Calculations on BaPdSnBi (space group Cmcm) with r2SCAN+rVV10 yield a colour CIELAB (L*) of 77, a colour CIELAB (a*) of 0.00, a colour CIELAB (b*) of 9 and a colour CIELAB (C*) of 9. Calculations on Ni6 Se1 Sn1 Te1 (space group I4mm, #107) with r²SCAN yield a nearest neighbours (Ni–Se) of 2.32 Å, a nearest neighbours (Ni–Te) of 2.54 Å, a nearest neighbours (Ni–Ni) of 2.60 Å and a nearest neighbours (Ni–Sn) of 2.60 Å. With r2SCAN+rVV10, we obtain for Np1 Pu2 Rb2 Se6 (space group C2/m, #12) an other spins edge below the valence band top of 1.14 eV and an other spins edge above the conduction band bottom of 0.95 eV. With r²SCAN, we obtain for Co4 Pd1 S8 (space group C2/m, #12) a states at the Fermi level per eV per atom of its element (Co 3d) of 0.35, a states at the Fermi level per eV per atom of its element (Pd 4d) of 0.11 and a states at the Fermi level per eV per atom of its element (S 3p) of 0.20. Calculations on Cl6 Mn1 Pu1 Tl1 (space group P3̄1c, #163) with r2SCAN+U yield a field gradient Vzz (Tl) of -2.25 ×10²¹ V/m², a field gradient's asymmetry (Tl) of 0.25, a field gradient Vzz (Mn) of -0.186 ×10²¹ V/m², a field gradient's asymmetry (Mn) of 0.81, a quadrupole coupling size (Mn) of 1.49 MHz and a highest NQR line (Mn) of 0.406 MHz. With r²SCAN, we obtain for Hf1 Ir4 Mg3 (space group P4/mmm, #123) a colour CIELAB (L*) of 82, a colour CIELAB (a*) of -4, a colour CIELAB (b*) of 8 and a colour CIELAB (C*) of 9. With r2SCAN+rVV10 shifted to the HSE06 gap, we obtain for C₁₂H₁₉N₃O₄ (space group Pc, #7) a refractive index at long wavelengths of 1.79, an electronic permittivity of 3.20, a refractive index at 589 nm of 1.95, a birefringence at long wavelengths of 0.356, a birefringence at 589 nm of 0.557 and a Abbe number of 3.6. Calculations on V3Cr3Si2 (space group R32) with r²SCAN yield a states at the Fermi level of 0.43 per eV per atom. Calculations on As1 O2 Sc4 (space group Cccm, #66) with r²SCAN yield an electrons outside the atoms per formula unit of 0.23. With r²SCAN, we obtain for Ge2 Ru1 Sc2 (space group C2/m, #12) a reflectance (450 nm) of 47 %, a reflectance (550 nm) of 46 %, a reflectance (633 nm) of 47 % and a reflectance (650 nm) of 47 %. With r2SCAN+rVV10 shifted to the HSE06 gap, we obtain for Cu3 Ga3 Se2 Te4 (space group C2, #5) a refractive index at long wavelengths of 3.10, an electronic permittivity of 9.62, a refractive index at 589 nm of 3.72, a birefringence at long wavelengths of 0.037, a birefringence at 589 nm of 0.090 and an onset of direct absorption at 1 per μm of 1.37 eV. Calculations on LiMg3(PO4)(P2O7) (space group Pnma) with r²SCAN yield an electron density of states mass of 0.50 m_e, an effective density of conduction states at 300 K of 8.8e+18 per cm³, a distance to the next conduction band of 1.39 eV, a hole mass of 8.9 m_e, a hole density of states mass of 8.7 m_e and an effective density of valence states at 300 K of 6.4e+20 per cm³. With r²SCAN, we obtain for Co2 Cu1 Pt3 (space group P4/mmm, #123) a bulk modulus of 227 GPa. With r2SCAN+rVV10, we obtain for C₁₄H₁₅ClO₂ (space group P2₁, #4) a calculated band gap of 3.94 eV. With r²SCAN, we obtain for Fe1 Sb2 Ti5 (space group I4/mcm, #140) an elastic constant (C11) of 232 GPa, an elastic constant (C12) of 86.5 GPa, an elastic constant (C13) of 68.0 GPa, an elastic constant (C33) of 200 GPa, an elastic constant (C44) of 40.2 GPa and an elastic constant (C66) of 91.2 GPa. With HSE, we obtain for Eu3In2O7 (space group Cmc21) a calculated gap of one spin of 4.29 eV.